- SrAgPdF6 [P-31c]: r2SCAN EFG V_zz (Ag) 2.41 ×10²¹ V/m², Ag quadrupolar asymmetry parameter η_Q 0.00, EFG V_zz (Sr) 7.56 ×10²¹ V/m², Sr quadrupolar asymmetry parameter η_Q 0.00, magnitude of the Sr quadrupole coupling constant 55.7 MHz, frequency of the uppermost Sr NQR line 9.29 MHz
- Ti4Co3Ni [R-3m]: r2SCAN Bader volume averaged over Ti sites 10.0 Å³, Bader volume averaged over Co sites 16.9 Å³, Bader volume averaged over Ni sites 16.5 Å³
- ThS2 [Fm-3m]: r2SCAN shifted to the HSE06 gap threshold energy for direct absorption of 10 per micrometer 3.58 eV, absorption coefficient at 589 nm from direct transitions 0.00 per μm, ideal solar conversion efficiency of a 0.5 micron thick PV cell without phonon-assisted absorption 1.2 %
- C20H8F6O6 [P-1]: r2SCAN with spin–orbit coupling spin-splitting energy ΔE (VB) 0.00 meV, VB spin-splitting coefficient α 0.00 eV Å, conduction-band spin splitting Δ_c 0.00 meV, conduction-band spin-splitting coefficient α 0.00 eV Å
- palladium diarsenide (PdAs2) [C2/c]: r2SCAN valence-band separation E_v1 − E_v2 0.38 eV
- RbNiPuS3 [Cmcm]: r2SCAN E_hull 0.0 meV/atom, atomisation energy per atom 4.41 eV per atom, density 5.40 g cm⁻³, DFT+SOC formation energy -1.493 eV per atom
- Zr3NiRhPtAl3 [P-6]: r2SCAN R at λ = 450 nm 52 %, R at λ = 550 nm 58 %, R at λ = 633 nm 56 %, R at λ = 650 nm 56 %
- Sr6Ni5O15 [R32]: r2SCAN+U density of states effective mass for electrons 7.5 m_0, effective density of states in the conduction band at 300 K 5.2e+20 per cm³, energy of the next same-spin conduction band above the lowest conduction band 0.00 eV, energy separation to the opposite-spin conduction band minimum 0.01 eV, hole effective mass m_h* 21 m_0, effective hole mass for density of states calculations 15 m_0
- NdCoGa [Pnma]: r2SCAN elastic modulus c44 46.7 GPa, elastic modulus c55 47.0 GPa, elastic modulus c66 46.2 GPa
- SrSnWO6 [P-31c]: r2SCAN modulus of elasticity in shear 42.8 GPa, Young's modulus E 112 GPa, Poisson ratio 0.31, density 6.19 g cm⁻³, incompressibility K 84.0 GPa, Ranganathan–Ostoja-Starzewski anisotropy index 1.4
- Ca2Ni3RuGe4 [P-4m2], Mössbauer hyperfine parameters of 99Ru: r2SCAN isomer shift at Ru nuclei with respect to a metallic Ru absorber -0.36 mm/s, Ru quadrupole coupling constant 0.06 mm/s, EFG V_zz (Ru) 0.76 ×10²¹ V/m², Ru quadrupolar asymmetry parameter η_Q 0.00
- FrOCN [Ima2]: r2SCAN with spin–orbit coupling spin-splitting energy ΔE (VB) 0.00 meV, conduction-band spin splitting Δ_c 0.00 meV, conduction-band spin-splitting coefficient α 0.05 eV Å
- Mn2FeCoP2 [Pmc21]: r2SCAN first-neighbor distance r(Co–P) 2.18 Å, first-neighbor distance r(Fe–P) 2.21 Å, first-neighbor distance r(Mn–P) 2.49 Å
- La6Pd2In [Immm]: r2SCAN indium 5s occupation number per atom 1.2, E_F-referenced center of mass of the occupied In 5s partial DOS -5.48 eV, indium 5p occupation number per atom 2.2, E_F-referenced center of mass of the occupied In 5p partial DOS -1.44 eV
- Mg4MnTe4Se [I-4]: r2SCAN+rVV10 average net Bader charge per Mg atom 1.62 e, average net Bader charge per Mn atom 0.99 e, average net Bader charge per Te atom -1.45 e, average net Bader charge per Se atom -1.67 e
- Cs2SnVCl6 [Fm-3m]: HSE06 computed band gap E_g 3.47 eV